Computed values

Compound & Symmetry & Method & m$_e$* [m₀] \\
\hline
RbAgBiF5 & C2/c & r2SCAN & 0.99 \\